{"formula": "an O vacancy in amorphous InGaZnO4 of low density (4.75 g/cm³)", "case": "168-atom sample no. 5", "xc": "DD-PBE0", "remark": "a learned potential made the glass; not checked against measurements", "transition level below conduction band (+2/0, between each charge's most stable site) [eV]": 0.80}
{"formula": "Cl-terminated Ge(001)-(2×1) except at the reaction site", "case": "reaction GaCl3(g) → GaCl2* + Cl* (dissociative adsorption) at the two atoms of one dimer (bare Ge and bare Ge), surface supercell of 2.56 nm²", "xc": "r2SCAN+rVV10", "length of the new Ga-Ge bond in the product [Å]": 2.43, "length of the new Cl-Ge bond in the product [Å]": 2.16}
{"formula": "gaseous Mo(OMe)3", "case": "name: trimethoxomolybdenum", "xc": "ωB97X-D3(BJ)", "Mo-O distance (center to ligand) [Å]": 1.891, "O-Mo-O angle [degrees]": 120}
{"formula": "NH3 + I → NH2 + HI reaction with all species adsorbed on Cu(111)", "xc": "harmonic transition-state theory on RPBE//rev-vdW-DF2", "remark": "only an estimate, as no saddle converged", "log10 of the forward rate constant in s⁻¹ (200 °C, per site at unit coverages)": -9.0, "log10 of the forward rate constant in s⁻¹ (300 °C, per site at unit coverages)": -5.2, "log10 of the forward rate constant in s⁻¹ (400 °C, per site at unit coverages)": -2.5, "log10 of the backward rate constant in s⁻¹ (300 °C, per site at unit coverages)": 12.3}
{"formula": "beta-N4Si3", "case": "platinum interstitial (Pt_i), charge -1, spin 1/2, about C3h symmetry, nucleus: Si with 4 N at 1.76 to 1.78 Å, 2.58 Å from the atom with the most spin, mean of 3 alike", "xc": "r2SCAN on HSE06 geometries", "remark": "this charge is never the stable one", "net spin on the atom (in its Voronoi cell) [electrons]": 0.033}
{"formula": "the gas-phase dissociation AcOEt⁻ (in loosely held pieces) → CH3CH2OCO + CH3⁻", "case": "parent molecule: ethyl acetate", "xc": "ωB97M-V//ωB97X-D3(BJ)", "remark": "not checked against measurements; the ion is at best metastable", "dissociation energy at 0 K [eV]": 3.62}
{"formula": "isolated Cu adatom on Mo(110) with 25% Ga in the top layer", "xc": "r2SCAN+rVV10", "remark": "the added element's arrangement is assumed", "distance to the nearest Mo atom (at its lowest site) [Å]": 2.52, "height above the clean surface's outermost atom (at its lowest site) [Å]": 1.62, "Bader charge (at its lowest site) [e]": -0.26, "magnitude of its Hirshfeld spin moment (at its lowest site) [μB]": 0.00}
{"formula": "O-vacancy defect near the interface of an amorphous Al2O3 film on amorphous InGaZnO4", "case": "1.2 Å into the amorphous Al2O3 from interface 1, total charge +1, reaction: H in the O vacancy → the vacancy + H on a nearby anion", "xc": "r2SCAN + transition-state theory with a kT/h prefactor", "remark": "one path at one site in one model; the reactants have a lower arrangement; not checked against measurements", "log10 of the zero-point-corrected forward rate per second (at 125 °C)": -9.0, "log10 of the zero-point-corrected forward rate per second (at 400 °C)": 0.2}
{"formula": "Si(100)-(2×1), with one Cl on each dimer atom", "case": "C atom (in CH3; bonded to 3 H, and to Si of the surface) of reacted HfCp2Me2 (split into C11H13ClHf (with Cl from the slab, with no bond to the surface) and CH3 (on Si)), coverage 0.85 per nm²", "xc": "r2SCAN ΔSCF on r2SCAN+rVV10 geometries", "remark": "not checked against measurements; other products may be lower", "core-level C 1s binding-energy shift (relative to C bonded to 3 H and Hf in gaseous HfCp2Me2) [eV]": 0.62, "initial-state part of the C 1s shift (relative to C bonded to 3 H and Hf in gaseous HfCp2Me2) [eV]": 2.11, "final-state (screening) part of the C 1s shift (relative to C bonded to 3 H and Hf in gaseous HfCp2Me2) [eV]": -1.49}
{"formula": "gaseous AsH(OH)⁻", "case": "anion of: hydrido(hydroxo)arsenic", "xc": "ωB97M-V//ωB97X-D3(BJ)", "ground-state spin multiplicity": 1}
{"formula": "Hg + Pb system (two neutral atoms in free space)", "case": "pair energy minus the sum of the isolated-atom energies, lowest state found", "xc": "scalar-relativistic ωB97M-V", "remark": "not checked against measurements; lacks spin-orbit coupling, which matters here", "interaction energy (2 Å apart) [eV]": 5.614, "interaction energy (2.2 Å apart) [eV]": 2.018, "interaction energy (2.4 Å apart) [eV]": 0.485, "interaction energy (2.6 Å apart) [eV]": -0.127, "interaction energy (2.8 Å apart) [eV]": -0.330}
{"formula": "low quartz (O2Si)", "case": "copper substituting for silicon (Cu_Si), charge -2, spin 1/2, about C2 symmetry, nucleus: O with 2 Si at 1.59 to 1.64 Å, 4.37 Å from the atom with the most spin, mean of 2 alike", "xc": "PBEsol on HSE06 geometries", "isotropic ¹⁷O hyperfine coupling a [MHz]": -4.13, "axial ¹⁷O hyperfine coupling b (A∥ = a + 2b) [MHz]": -0.58, "quadrupole coupling eQVzz/h of ¹⁷O [MHz]": -5.05, "net spin on the atom (in its Voronoi cell) [electrons]": 0.004}
{"formula": "α-Al2O3", "sg": "R-3c", "case": "Ag on Al's site, charge -2, Ag relaxed off the site", "xc": "r2SCAN meta-GGA", "on-site force constant of Ag (softest direction) [eV/Å²]": 5.5, "on-site force constant of Ag (intermediate direction) [eV/Å²]": 19.1, "on-site force constant of Ag (stiffest direction) [eV/Å²]": 19.1}
{"formula": "reaction 5 Nb(CH3O)5(g) + 3 SiHCl3(g) → Nb5Si3(s) + 25 CO(g) + 69/2 H2(g) + 9 HCl(g)", "xc": "ωB97M-V with measured sublimation enthalpies and rev-vdW-DF2's formation energy of the solid", "remark": "this method missed its lab check", "reaction enthalpy at 298 K [eV]": 39.71}
{"formula": "a-InGaZnO (In:Ga:Zn = 3:2:1)", "case": "O atom (bonded to 2 In and 1 Zn; 2.72 Å from the defect) at an O vacancy (charge +2; the missing O was bonded to 3 In and 1 Ga; nearest metals Ga at 2.1 Å, In at 2.3 Å, In at 2.4 Å, In at 2.8 Å and Zn at 2.9 Å)", "xc": "r2SCAN meta-GGA", "remark": "not checked against measurements; a learned potential made the glass; includes a lasting rearrangement of the glass; without the cell's charged background, about 0.2 eV higher per unit of positive charge; with the core hole its sign may differ", "initial-state O 1s binding-energy shift (relative to its element's mean in the defect-free film) [eV]": -0.24, "initial-state O 1s binding-energy shift (relative to the same atom without the defect) [eV]": 0.05}
{"formula": "OH-terminated amorphous HfO2 (6.7 OH nm⁻²)", "case": "reaction C4H10N* + H2O → BuNH2 + OH* at a full inhibitor layer of butylamine (bound by BuNH2 + OH* → C4H10N* + H2O; 4.2 per nm²), 1.19 nm² surface unit cell, gas-phase pressure of 10 Pa", "xc": "transition-state theory on r2SCAN+rVV10", "remark": "this method missed its lab check on layers' densities and losses; a higher saddle may lie on the way; a lower path may exist; an unconfirmed saddle; one patch of a glass that a learned potential made; with estimated vibrations", "log10 of the net rate per site in s⁻¹, ignoring competing reactions (150 °C)": 0.4, "log10 of the net rate per site in s⁻¹, ignoring competing reactions (250 °C)": 0.9, "log10 of the net rate per site in s⁻¹, ignoring competing reactions (350 °C)": 1.3, "log10 of the net rate per site in s⁻¹, ignoring competing reactions (450 °C)": 1.7}
{"formula": "H diffusion along the coincidence interface of Rh(111) with N-terminated TiN(111)", "case": "matched at 16:13 surface cells, rotated by 13.9°, TiN strained by -0.4% and -0.4%", "xc": "r2SCAN meta-GGA", "remark": "this method missed its lab check; an idealized interface", "migration barrier of the interstitial H (along [-101]) [eV]": 0.32, "migration barrier of the interstitial H (along [1-21]) [eV]": 0.32}
{"formula": "Rh", "sg": "Fm-3m, No. 225", "case": "Ni on Rh's site at the 1/2⟨110⟩ 60° dislocation, b = 1/2⟨110⟩, line direction ⟨110⟩, slip plane (111), defect spacing of 8.0 Å along the line", "xc": "RPBE on PBEsol geometries", "remark": "the same calculation in r2SCAN missed its lab check in other metals", "binding energy to the dislocation (positive if they attract) [eV]": 0.34}
{"formula": "Al5W(10-11) surface", "sg": "P6322, No. 182", "case": "outer planes as cut: Al/Al/Al/Al at depths of 0.0/0.3/0.6/1.0 Å, number 1 by rising energy of 3 such terminations, which differ deeper down", "xc": "optB88-vdW//rev-vdW-DF2", "remark": "not checked against measurements", "work function [eV]": 4.75}
{"formula": "a-InGaZnO (In:Ga:Zn = 1:1:2)", "case": "Zn atom (bonded to 4 O; to 5 O without the defect; 2.36 Å from the defect) at an O vacancy holding two H (charge 0; as two H on metals; the missing O was bonded to 1 In, 1 Ga and 2 Zn; nearest metals In at 1.9 Å, Zn at 2.4 Å, Zn at 2.4 Å, Ga at 2.7 Å and Zn at 3.4 Å)", "xc": "LAK on r2SCAN geometries", "remark": "such values missed their lab check; a learned potential made the glass; includes a lasting rearrangement of the glass", "quadrupole coupling C_Q of ⁶⁷Zn [MHz]": -22.9}
{"formula": "gas-phase dissociation Hdmae → (CH3)2NCHCH2OH + H", "case": "parent molecule: 2-dimethylaminoethanol", "xc": "PBE0-D3(BJ)//ωB97X-D3(BJ)", "remark": "not checked against measurements", "bond dissociation energy at 0 K [eV]": 3.70}
{"formula": "Ru(dmbd)(CO)2 adsorbed on Ru(10-15)", "case": "dmbd: 2,3-dimethylbutadiene", "xc": "optB88-vdW//rev-vdW-DF2", "remark": "the same calculation in rev-vdW-DF2 missed its lab check; a bond is so stretched that an adsorbate may be little more than its pieces", "formation energy (against Ru(s), CH4(g), H2O(g) and H2(g)) [eV]": 4.55}
{"formula": "gas-phase reaction GaH2(NHtBu) → GaH2 + NHtBu", "xc": "a collision-limit estimate on r2SCAN-D4//PBE0-D3(BJ)", "remark": "not checked against measurements", "log10 of an upper bound on the high-pressure rate constant in s⁻¹ (200 °C)": -19.0, "log10 of an upper bound on the high-pressure rate constant in s⁻¹ (300 °C)": -12.3, "log10 of an upper bound on the high-pressure rate constant in s⁻¹ (400 °C)": -7.7}
{"formula": "amorphous Al2O3 between TiN(001) electrodes", "case": "O atom (bonded to 3 Al at 1.80 to 2.02 Å and 1 Ti at 2.10 Å; 2.0 Å into the amorphous Al2O3 from the electrode's outer plane) in a stack", "xc": "r2SCAN ΔSCF", "remark": "atoms' shifts narrowly missed their lab check; one small model of the interface; the stack has a lower, rebuilt form; the shift's zero is unsure by a few tenths of an eV", "core-level O 1s binding-energy shift (relative to the mean line 3 to 5.5 Å from the metal in the amorphous Al2O3) [eV]": -0.90}
{"formula": "amorphous In-Ga-Zn oxide (In:Ga:Zn = 3:1:2)", "case": "O atom (neighbours Zn at 1.97 Å (which has 4 O), Zn at 1.99 Å (5 O), Zn at 2.00 Å (4 O), Ga at 2.04 Å (5 O)), defect-free, quenched sample 2", "xc": "r2SCAN meta-GGA", "remark": "not checked against measurements; a learned potential made the glass", "initial-state O 1s binding-energy shift (relative to its element's mean in the defect-free film) [eV]": -0.68}
{"formula": "tetragonal (P4mm) BaTiO3(001) sandwiched between SrO-terminated SrRuO3(001) electrodes under short-circuit conditions", "case": "17 cation planes thick, ending in TiO2, cubic perovskite SrRuO3 strained to fit the film, abrupt single-domain model, with Hf in place of all the outermost cations at its top interface", "xc": "PBEsol on r2SCAN+rVV10 geometries", "remark": "not checked against measurements; a band edge may be pinned at the Fermi level; such voltages were far off in lab checks, mostly with the wrong sign", "built-in voltage (top electron barrier minus bottom, at zero displacement field) [V]": -0.08}
{"formula": "wurtzite AlN with La on 33.3% of the cation sites", "case": "(0001) film at +2% biaxial strain, one quasi-random Al32La16N48 cell, single domain", "xc": "DFT (PBEsol)", "remark": "the same calculation in r2SCAN+rVV10 missed its lab check", "piezoelectric constant d33,f of a clamped film (along its normal) [pm/V]": 7.11}
{"formula": "CH2CHCH2(ads) → CH2CHCH(ads) + H(ads) on IrAl(110) with mixed Al/Ir termination", "xc": "rev-vdW-DF2", "remark": "not checked against measurements", "reaction energy (each species adsorbed separately) [eV]": 0.25}
{"formula": "Al3Nb", "sg": "I4/mmm", "case": "interstitial Al, D022 structure", "xc": "r2SCAN meta-GGA", "remark": "a host atom left its site as it relaxed", "relaxation volume (256-site supercell) [Å³]": 19.2, "distance from the defect atom to the nearest Al atom [Å]": 2.31}
{"formula": "4H-SiC", "sg": "P63mc", "case": "Na on Si's site, on the 2a site with 4 C neighbours at a mean 1.88 Å, with the pure elements as reservoirs", "xc": "rev-vdW-DF2 with HSE06 band edges", "remark": "not converged with the cell's size; not checked against measurements", "formation energy with Fermi level in mid gap [eV]": 7.08, "most stable charge with Fermi level in mid gap [e]": -1}
{"formula": "AlN (wurtzite), Gd content 33.3% of cation sites", "case": "(0001) film, biaxial strain ε = 0%, one quasi-random cation arrangement in an Al32Gd16N48 cell", "xc": "DFT-LDA", "remark": "the same calculation in HSE06 missed its lab check; 4f levels left out", "calculated band gap (counting any defect levels) [eV]": 2.52}
{"formula": "a single Cu adatom on Pt(111)", "case": "unreacted with the surface", "xc": "RPBE", "remark": "the same calculation in r2SCAN+rVV10 missed its lab check", "binding energy against the free atom (positive if bound) [eV]": 2.79}